DFT results

Compound & Space group & Case & Theory & Result \\
\hline
Mo2S3Te & Cm & - & r2SCAN+D3(BJ) & cell volume per atom 19.9 Å³/atom \\
Ti$_2$NbN$_3$(001) surface & I4/mmm & 12.8 Å thick & DFT-PBEsol & surface energy per unit area 1.57 J/m² \\